Calculated properties

EtCOOH adsorbed on α-cristobalite SiO2(101) with 2.4 OSiMe3 and 2.4 OH per nm², molecular adsorption, coverage 0.61 nm⁻² / r2SCAN+rVV10 (remark: distant slab atoms move, so it may depend on the cell's size; one of several forms of this termination; at best metastable, as a reacted form is lower in r2SCAN+rVV10) / closest H···O hydrogen-bonding contact from adsorbate O-H to the acceptor O 1.70 Å / largest C-O bond length change, adsorbed minus free molecule -0.029 Å / largest O-H bond length change, adsorbed minus free molecule 0.023 Å
InGaZnO4 (amorphous), Ga atom (bonded to 4 O; 2.38 Å from the defect) at interstitial H (charge -1; as a hydroxyl; nearest metals Ga at 2.4 Å, Zn at 2.7 Å, In at 2.7 Å, Ga at 2.9 Å and Ga at 3.0 Å) / LAK on r2SCAN geometries (remark: such values missed their lab check; a learned potential made the glass; metals trap two of the electrons, and in HSE06 such forms are almost never as stable as charge +1; includes a lasting rearrangement of the glass) / ⁷¹Ga quadrupole coupling C_Q (eQV_zz/h) 19.8 MHz